Calculated properties

Al$_{3}$Sc (Pm$\bar{3}$m), Nb substituting for Al at the (111) coherent twin boundary, mirror twin, relative to the corresponding bulk site by RPBE on rescaled r2SCAN geometries (VASP) (remark: not checked against measurements; the reference site may not be converged) → E$_{seg}$ (0.0 Å from the fault midplane, coordinated by 8 Al + 4 Sc) -0.027 eV, E$_{seg}$ (2.3 Å from the fault midplane, coordinated by 8 Al + 4 Sc) -0.049 eV
Rh (Fm$\bar{3}$m), Ru solute atom at the (111) surface, unreconstructed vicinal (332) surface, close-packed B-type steps (triangular microfacet), terrace width 12.3 Å, one Ru per 8.0 Å of step length, relative to Ru substituting for a surface Rh atom at the terrace center by GGA-PBEsol (remark: not checked against measurements) → substitutional site energy at a step-edge Rh position 0.12 eV, site energy for substitution of a top-layer Rh atom at the foot of the step -0.24 eV, site energy as a step-attached adatom (extra Rh atom referenced to the bulk) 0.96 eV, relative energy of the adatom-on-terrace configuration (additional Rh atom taken at the bulk energy per atom) 1.99 eV
Cu (Fm$\bar{3}$m), Pb solute atom at the (111) surface, unreconstructed vicinal (332) surface, close-packed B-type steps (triangular microfacet), terrace width 11.7 Å, one Pb per 7.6 Å of step length, relative to Pb substituting for a surface Cu atom at the terrace center by RPBE on rescaled PBEsol geometries (remark: not checked against measurements; sensitive to the k-mesh) → substitutional site energy at a step-edge Cu position -0.33 eV, site energy for substitution of a top-layer Cu atom at the foot of the step 1.19 eV, site energy as a step-attached adatom (extra Cu atom referenced to the bulk) -0.17 eV, relative energy of the adatom-on-terrace configuration (additional Cu atom taken at the bulk energy per atom) 0.26 eV